CsCl-type nickel monoaluminide, dilute Ti dopant / DFT-r2SCAN (remark: it replaces Al; with a chemical potential of -1.14 eV for the replaced atom) / solution energy referenced to the solute's elemental chemical potential: -0.79 eV
TiCoAs (Pnma), dilute Si solute / DFT-r2SCAN (remark: it replaces As; with a chemical potential of -1.48 eV for the replaced atom) / solution energy referenced to the solute's elemental chemical potential: -1.61 eV
orthorhombic TiCuGe (Pnma, orthorhombic), dilute Ru dopant / DFT-r2SCAN (remark: it replaces Cu; with a chemical potential of -0.05 eV for the replaced atom) / solution energy referenced to the solute's elemental chemical potential: -0.65 eV
tetragonal CoGa3 (P4_2/mnm, tetragonal), dilute Ge dopant / DFT-r2SCAN (remark: it replaces Ga; with a chemical potential of -0.14 eV for the replaced atom) / solution energy referenced to the solute's elemental chemical potential: 0.50 eV
tetragonal FeNi3 (I4/mmm, tetragonal), dilute Cu dopant / DFT-r2SCAN (remark: it replaces Ni; with a chemical potential of -0.05 eV for the replaced atom) / solution energy referenced to the solute's elemental chemical potential: 0.13 eV
orthorhombic Co2Ge (dicobalt germanide) (Pnma, orthorhombic), dilute Cu dopant / DFT-r2SCAN (remark: it replaces Co; with a chemical potential of 0.0 eV for the replaced atom) / solution energy referenced to the solute's elemental chemical potential: 0.18 eV
tetragonal PrRhIn5 (P4/mmm, tetragonal), dilute La dopant / DFT-r2SCAN (remark: it replaces Pr; with a chemical potential of -2.47 eV for the replaced atom) / solution energy referenced to the solute's elemental chemical potential: -2.49 eV
tetragonal TiAl3 (titanium trialuminide) (I4/mmm, tetragonal), dilute As dopant / DFT-r2SCAN (remark: it replaces Al; with a chemical potential of -0.34 eV for the replaced atom) / solution energy referenced to the solute's elemental chemical potential: -0.28 eV
FeCo3 (Fm-3m), dilute Al solute / DFT-r2SCAN (remark: it replaces Co; with a chemical potential of 0.0 eV for the replaced atom) / solution energy referenced to the solute's elemental chemical potential: -1.16 eV
cubic ordered Zr0.125Ti0.875N (Fm-3m, cubic), dilute Si dopant / DFT-r2SCAN (remark: it replaces Zr; with a chemical potential of -2.88 eV for the replaced atom) / solution energy referenced to the solute's elemental chemical potential: 0.57 eV
Cr5Si3 (I4/mcm), dilute P solute / DFT-r2SCAN (remark: it replaces Si; with a chemical potential of -0.35 eV for the replaced atom) / solution energy referenced to the solute's elemental chemical potential: -0.80 eV
vanadium aluminum carbide MAX phase, dilute Y dopant / DFT-r2SCAN (remark: it replaces V; with a chemical potential of -0.86 eV for the replaced atom) / solution energy referenced to the solute's elemental chemical potential: 1.53 eV